DFT results

* Ag in place of one Si atom in the top plane of the Si-terminated hexagonal MoSi2(10-11) surface: r2SCAN+rVV10 on rescaled rev-vdW-DF2 geometries (remark: the same calculation in rev-vdW-DF2 missed its lab check on pure metals) substitutional energy of Ag at the Si site (μ_Ag and μ_Si from the pure solids) 1.16 eV, seg. energy (ref. like site at depth 4.5 Å, negative favors this site) -1.55 eV
* one Sn atom filling a single Ru vacancy 2.1 Å beneath the Al/Ru-terminated (110) facet of RuAl: BEEF-vdW on rescaled rev-vdW-DF2 geometries (remark: the same calculation in rev-vdW-DF2 missed its lab check on pure metals) impurity formation energy E_form for Sn in place of Ru, relative to the elemental solids α-Sn and Ru 1.01 eV, seg. energy (ref. like site at depth 4.2 Å, negative favors this site) -0.47 eV
* In in place of one Ti atom 3.8 Å below the Si/Ti-terminated Ti5Si3(0001) surface: r2SCAN+rVV10 on rescaled rev-vdW-DF2 geometries (remark: the same calculation in rev-vdW-DF2 missed its lab check on pure metals; the slab may have a lower magnetic state) energy change on replacing one titanium atom with indium drawn from gaseous InH3 less 3/2 H2, the removed atom going to solid titanium 0.57 eV
* substitutional Pd on the Ni site 0.7 Å below the Ni-terminated δ-Ni2Si(100) surface, b < a < c setting: RPBE on rescaled rev-vdW-DF2 geometries (remark: the same calculation in rev-vdW-DF2 missed its lab check on pure metals; the clean slab may be magnetic) substitution energy ΔE_sub (Pd source: solid Pd, Ni sink: bulk ferromagnetic Ni) -0.31 eV
* single scandium solute atom on a substitutional site 2.2 Å below the (111) surface of rhodium: r2SCAN+rVV10 on rescaled rev-vdW-DF2 geometries (remark: the same calculation in rev-vdW-DF2 missed its lab check on pure metals; the slab may have a lower magnetic state) substitutional energy of Sc at the Rh site (μ_Sc and μ_Rh from the pure solids) -2.65 eV, seg. energy (ref. like site at depth 4.3 Å, negative favors this site) -0.59 eV
* Nb substituting for one Si atom in the outermost layer of the Si/Ti-terminated C54-TiSi2(131) surface, lattice constants ordered a < b < c: r2SCAN+rVV10 on rescaled rev-vdW-DF2 geometries (remark: the same calculation in rev-vdW-DF2 missed its lab check on pure metals) substitutional energy of Nb at the Si site (μ_Nb and μ_Si from the pure solids) 1.45 eV, seg. energy (ref. like site at depth 4.6 Å, negative favors this site) -0.03 eV
* In_Si defect 5.0 Å beneath the Si/Ti-terminated (210) surface of TiSi, lattice parameters b < c < a: BEEF-vdW on rescaled rev-vdW-DF2 geometries (remark: the same calculation in rev-vdW-DF2 missed its lab check on pure metals) energy change on replacing one silicon atom with indium drawn from gaseous InH3 less 3/2 H2, the removed atom going to solid silicon 0.52 eV
* Ga in place of one Si atom in the top plane of the Co/Si-terminated CoSi2(110) surface: rev-vdW-DF2 (remark: this method missed its lab check on pure metals) energy change on replacing one silicon atom with gallium drawn from gaseous GaH3 less 3/2 H2, the removed atom going to solid silicon -1.41 eV, seg. energy (ref. like site at depth 3.8 Å, negative favors this site) -0.52 eV
* single Nb_Si defect 0.4 Å beneath the Si-terminated NbSi2(10-12) surface: r2SCAN+rVV10 on rescaled rev-vdW-DF2 geometries (remark: the same calculation in rev-vdW-DF2 missed its lab check on pure metals) substitutional energy of Nb at the Si site (μ_Nb and μ_Si from the pure solids) 1.60 eV, seg. energy (ref. like site at depth 4.1 Å, negative favors this site) -0.27 eV
* Pt-doped ferromagnetic Ni(111) (one Ni site substituted, 2.0 Å below the surface): RPBE on rescaled rev-vdW-DF2 geometries (remark: the same calculation in rev-vdW-DF2 missed its lab check on pure metals) substitution energy ΔE_sub (Pt source: solid Pt, Ni sink: bulk ferromagnetic Ni) -0.11 eV, seg. energy (ref. like site at depth 4.0 Å, negative favors this site) 0.09 eV